Computed values

## In5GaP4Sb2 (space group Pmm2), -0.8% biaxial strain in the (010) plane
M06-HF results
calculated bandgap: 5.1 eV

## Ba5Bi2OS (space group P4/mmm)
DFT-HSE06 results
calculated bandgap: 1.1 eV

## SbS2 (space group C2/m), +3% biaxial strain in the (001) plane
HSE06+D3(BJ) results
calculated bandgap: 1.5 eV

## In2GaAs3 (space group C2/m), +2% biaxial strain in the (001) plane, other dimensions held
DFT-HSE06 results
calculated bandgap: 0.0 eV

## VTi2S2Se4 (space group P3m1), on the lattice of TaTi2S2Se4
DFT (LDA) results
calculated bandgap: 0.0 eV

## ZnSe (space group P6_3mc)
GW (G0W0 from PBE) results
calculated bandgap: 2.4 eV
measured: ZnSe (F-43m): band gap = 2.58 eV (298 K)

## ordered PbNb0.5Ta0.5O3 (space group P4/mmm), at 8 GPa
DFT-HSE06 results
calculated bandgap: 0.0 eV

## TaWSSe3 (space group P-3m1)
DFT (LDA) results
calculated bandgap: 0.0 eV

## Pt2Al3 (space group P6_3/mmc), at 6 GPa
LAK results
calculated bandgap: 0.0 eV

## Ti3Pt2NiSi3 (space group P3m1)
B3PW91 results
calculated bandgap: 1.8 eV

## Fe5Pt6Pd (space group Cmmm), spins ferromagnetic
GAM results
calculated bandgap: 0.0 eV

## Pt2Pd5 (space group C2/m), +1% biaxial strain in the (001) plane
WC results
calculated bandgap: 0.0 eV

## La3RuSn (space group Pm-3m), at 4 GPa
HSE12s results
calculated bandgap: 0.0 eV

## C9H7N5 (space group P-1), at 4.5 GPa
GW (G0W0 from r²SCAN) results
calculated bandgap: 5.7 eV

## Pb2Hg3Te5 (space group I-4m2)
B3LYP results
calculated bandgap: 1.1 eV

## HfZrN2O (space group I4mm), on the lattice of HfTiN2O
DFT-HSE06 results
calculated bandgap: 2.7 eV